amorphous SiO2 surface bearing 1.4 free OH groups per square nanometer, etch step (*O)2SiF2 + HF(g) + HF(g) → (*O)SiF3 + *OH + HF(g) (HF breaking the Si-O back bond, with a second HF as the proton's relay; once the site has reacted with 1 HF), reacting Si: initial d(Si-F) = 1.58, 1.58 Å, d(Si-O) = 1.59, 1.60 Å, 1.60 Å bond broken, 1.45 nm² supercell
functional: HSE06-D3(BJ)//r2SCAN+rVV10
remark: not checked against measurements; one patch of a glass that a learned potential made; one site of one small amorphous model; the surface is metastable, as it has a lower form
energy of the separated products relative to the separated reactants: -0.33 eV
reaction energy ΔE at the most favourable site found (isolated reactants to isolated products): -0.55 eV
E(adsorbed products) − E(separated reactants): -0.78 eV

NiSi (space group Pnma), (102) surface, outer planes as cut: Si/Si/Ni/Si at depths of 0.0/0.1/0.3/0.4 Å, axes: 5.2 × 3.4 × 5.6 Å
functional: rev-vdW-DF2
remark: not checked against measurements
surface energy per unit area (at mid-range chemical potentials): 2.41 J/m²
surface energy per unit area (Si-poor limit): 2.48 J/m²
surface energy per unit area (Si-rich limit): 2.34 J/m²

dissociation of adsorbed MoCl4 into adsorbed MoCl3 and Cl on Si-precovered Mo(110) (10.7 Si atoms per nm²), lateral cell area: 1.12 nm²
functional: r2SCAN+rVV10//rev-vdW-DF2
remark: the same calculation in rev-vdW-DF2 missed its lab check on clean surfaces' barriers
activation barrier relative to the adsorbed reactant: 0.19 eV
apparent activation energy relative to the gas-phase reactant: -2.28 eV
transition-state destabilization relative to the clean surface, both energies referenced to the gas (positive = less stable): 3.45 eV

hydroxylated rutile SnO2(110), with 4.7 terminal OH and 4.7 bridging OH per nm², inhibitor layer of (dimethylamino)trimethylsilane (bound by SiMe3(NMe2) + H* → SiC3H9* + C2H7N), slab cell with a surface area of 1.29 nm²
functional: HSE06-D3(BJ)//r2SCAN+rVV10
remark: r2SCAN+rVV10 missed its lab check on layers' densities and losses; this layer may not form
maximum coverage before sites run out or added molecules gain over 0.5 eV less than the first: 2.3 molecules per nm²

Au_6 cluster on the clean Ti-terminated TiN(111) surface, putative global minimum, unreacted with the surface
functional: r2SCAN+rVV10
remark: this method missed its lab check; a larger cell may hold a lower, longer shape; the slab's magnetism may be an artefact
energy released per atom when isolated adatoms aggregate into the cluster (positive if exothermic): 0.12 eV
single-atom removal energy, referenced to an isolated adatom on the surface: 0.18 eV
energy per atom relative to the bulk metal: -0.84 eV
cluster binding energy per atom with respect to atoms in vacuum (> 0 if bound): 4.66 eV
E_4 + E_2 − EN (adsorbed clusters, N the total number of atoms): 0.17 eV
E_3 + E_3 − EN (adsorbed clusters, N the total number of atoms): 0.18 eV

amorphous InGaZnO4 of low density (5.53 g/cm³), O atom (bonded to 1 In, 1 Ga and 2 Zn; 3.39 Å from the defect) at an O vacancy (charge 0; the missing O was bonded to 2 In and 1 Ga; nearest metals In at 1.5 Å, In at 2.0 Å, Ga at 2.9 Å, Ga at 3.2 Å and In at 3.2 Å)
functional: DFT-r2SCAN
remark: such values missed their lab check; a learned potential made the glass
¹⁷O QCC (C_Q): 2.71 MHz
asymmetry parameter η of the electric field gradient tensor: 0.80

hydroxylated bixbyite Y2O3(111) (3.1 bridging OH nm⁻²), reaction OH* + MeSO3H → O3SMe* + H2O (surface group's replacement), lateral cell area of 1.94 nm²
functional: rev-vdW-DF2//r2SCAN+rVV10
remark: not checked against measurements
reaction energy ΔE, separated reactants → separated products, at the most favorable site found: -1.74 eV

H-covered Si(001)-2×1 with rebonded SB steps, reaction SiHCl3(g) + H* → SiHCl2* + HCl(g) (exchange with a surface group; the two bonds swap partners) at a surface Si atom that is rebonded to a step, 4.73 nm² cell
functional: RPBE//r2SCAN+rVV10
remark: not checked against measurements
transition-state energy relative to the adsorbed state: 2.12 eV
TS energy vs. separated reactants: 2.48 eV
backward barrier from the adsorbed products: 1.34 eV
overall energy barrier including desorption (largest rise from any state to a later one): 2.48 eV